Calculated properties

## amorphous InGaZnO4 of low density (5.24 g/cm³), O atom (neighbours Ga at 1.81 Å (which has 4 O), Zn at 1.93 Å (4 O), In at 2.04 Å (5 O)), defect-free, quenched sample 5
r2SCAN ΔSCF results
remark: not checked against measurements; a learned potential made the glass
O 1s core-level binding energy shift relative to the O average in the defect-free film: -0.52 eV